transition-state theory on r2SCAN+rVV10 (no better than guessing on published processes) run on bare Cu(111) versus amorphous SiO2 with 4.1 OH per nm², initial uptake of tetrakis(ethylmethylamido)hafnium after the inhibitor acetic acid (100 Pa; a layer with a one-molecule gap in each cell wherever it stays), precursor at 10 Pa (remark: this method missed its lab check on sticking probabilities; first steps on ideal surfaces, not a film's selectivity; one patch of a glass that a learned potential made; the slab has a lower form; this approach missed its lab check on selectivity; uptake on Cu(111) is rough; uptake on SiO2 is rough) finished: log10 of the uptake rate on Cu(111) over that on SiO2 (150 °C) = -11.7, log10 of the uptake rate on Cu(111) over that on SiO2 (250 °C) = -8.8